Computed values

According to PET-OMat-S (machine-learned potential), Mg substituting for Cd (site 1 of 2) in CdHgSSe [Pm] (1 in 8) has a substitution energy of -1.4 eV. According to LDA, HgGeS [P3m1] (remark: doubtful: it includes the strain energy of another functional's geometry) has a formation energy of -0.1 eV per atom. According to PBEsol+DMFT, Pd on the Cu site in Co3Cu [P-6m2] (25% Pd doping) has a largest lasting moment of a d shell in the paramagnet of 1.229 μB and a largest instantaneous moment of a d shell of 1.728 μB. At the HSE06 level, a neutral vacancy on the Ag sublattice (next to 9 Ag and 3 Cu) in Ag2Cu2Al3 [R3m] (28-atom supercell, referenced to the pure elements) (remark: doubtful: it includes the strain energy of another functional's geometry) shows a formation energy of 0.8 eV. At the r2SCAN level, Cu on the Ga site in Ba3Ga2Si4 [C2/m] (1/6 substitution) shows a lattice constant a of 12.55 Å, a lattice constant b of 4.204 Å, a lattice constant c of 8.864 Å, a mean distance from the doped site to its 3 nearest neighbours of 2.334 Å and a change in volume per atom of -0.326 %. According to MACE-MPA-0 (machine-learned potential), P on the N site (next to 1 Al, 2 Ga and 1 In) in InGa5Al2N8 [C222] (1/16 substitution) has a substitution energy of 2.2 eV. According to HSE06, the (0001) surface of NpI3 [P63/m] (9.1 Å film) (remark: not the ground state) has an electron affinity of 3.1 eV. At the r2SCAN+SOC level, a (110)-oriented ScPt2In surface [P4/mmm] (d_slab = 7.3 Å) shows a work function of 4.3 eV. According to PBEsol, Sc4N2Se3 [C2/m] has an elastic Debye temperature of 409.8 K. At the PET-OMat-S+D3(BJ) (machine-learned potential) level, a neutral In vacancy (next to 1 P and 3 Sb) in InGaPSb [Cm] (36-atom cell, from the pure elements) shows a formation energy of 1.5 eV. At the HSE06 level, the (001) surface of ZrPtGa2 [Pnma] (19.7 Å film) shows a density of states within about 0.2 eV of the Fermi level of 0.306 states/eV per atom. According to PBEsol+DMFT, HfCo6Ga5 [Cmmm] has a largest lasting moment of a d shell in the paramagnet of 0.277 μB, a largest instantaneous moment of a d shell of 1.397 μB and a mass enhancement of the quasiparticles of 1.561. At the r2SCAN+SOC level, the (100) surface of ZrNbSb [Pnma] (7.3 Å film) (remark: doubtful: it includes the strain energy of another functional's geometry) shows a surface energy of 2.2 J/m². At the r2SCAN level, Bi on the Sn site in Ag2HgSnS4 [Pmn21] (1/4 substitution) shows a lattice constant a of 8.120 Å, a lattice constant b of 7.233 Å, a lattice constant c of 6.827 Å, a mean distance from the doped site to its 4 nearest neighbours of 2.616 Å and a change in volume per atom of 1.286 %. At the r2SCAN level, a nanosheet of HfTa2Se6 [C2/m] (thickness 1 layer) shows a density of states within about 0.2 eV of the Fermi level of 0.503 states/eV per atom. According to HSE06, Sn on the P site in KZnP [P63/mmc] (1/8 substitution) has a calculated gap between filled and empty levels of 0.000 eV. At the PET-OMat-S (machine-learned potential) level, a (11-20)-oriented SnGe3S2Se2 surface [R3m] (d_slab = 7.8 Å) shows a surface energy of 0.2 J/m². According to SevenNet-l3i5 (machine-learned potential), Cs2AlH4F [P4/mmm] has a shear modulus (Hill average) of 9.98 GPa, a Young's modulus (Hill average) of 24.35 GPa, an elastic constant C11 of 21.13 GPa, an elastic constant C12 of 1.32 GPa, an elastic constant C13 of 12.95 GPa and an elastic constant C33 of 63.66 GPa. When Hg (solid, R-3m) is measured, the work function is 4.49 eV (83 to 234 K, photoelectric threshold). At the PBEsol level, a (0001)-oriented Hg surface [P63/mmc] (d_slab = 13.3 Å) (remark: doubtful) shows a work function of 4.6 eV. At the PBEsol level, Cr2TiO4 [C2/c] shows a largest spin moment on one atom of 2.858 μB. At the HSE06 level, the (100) surface of LaAuGaAl2 [Imm2] (4.3 Å film) shows a work function of 4.2 eV. At the r2SCAN level, the (11-20) surface of SrCa2Mg2Ga2 [R-3m] (4.8 Å film) shows a work function of 3.0 eV. At the PET-OMAD-S (machine-learned potential) level, Sc4Mo4B5C [P1] shows a transverse speed of sound in a polycrystal of 3.877 km/s and an elastic Debye temperature of 535.0 K. According to PET-MAD-S 1.6+D3(BJ) (machine-learned potential), Br on the Se site (site 2 of 2) in InGa5Se2S4 [Cm] (1/6 substitution) has a substitution energy of 0.6 eV. According to TASK, F on the B site (4-fold site) in MgB4 [Pnma] (1/32 substitution) has a calculated widest gap near the Fermi level of 0.470 eV and a calculated gap between filled and empty levels of 0.470 eV. According to HSE06, WTi3Mo2C6 [C2/m] (remark: doubtful: it includes the strain energy of another functional's geometry) has a formation energy of -0.5 eV per atom. At the PBEsol level, a neutral vacancy on the Si sublattice in BaCoSi [P4/nmm] (periodic cell with 24 atoms) shows a mean outward shift of the defect site's first shell of neighbours of -0.087 Å and a largest shift of a host atom of 0.142 Å. According to BEEF-vdW, Cl on the Se site (next to 1 Ge and 1 Sb) in GeSb3Se6 [P1] (1/18 substitution) (remark: doubtful: it includes the strain energy of another functional's geometry) has a substitution energy of -0.8 eV. At the TM level, a (11-20)-oriented Pd3AuSn6 surface [R-3m] (d_slab = 8.8 Å) shows a work function of 4.5 eV. According to r2SCAN, a (101)-oriented CrRu5Al4 surface [P4/mmm] (d_slab = 11.6 Å) (remark: doubtful) has a density of states within about 0.2 eV of the Fermi level of 0.621 states/eV per atom, a spin polarisation near the Fermi level of 23.49 % and a largest spin moment on one atom of 2.423 μB. According to HSE06+D3(BJ), a neutral vacancy on the Se sublattice (site 2 of 9) in Pt5Se9Te [P3m1] (periodic cell with 60 atoms) has a density of states within about 0.4 eV of the Fermi level of 0.177 states/eV per atom. At the PBEsol level, Ti2Ir2Co2ZnGa [P-4m2] shows a density of states within about 0.4 eV of the Fermi level of 0.471 states/eV per atom, a spin polarisation near the Fermi level of 37.68 % and a largest spin moment on one atom of 0.568 μB.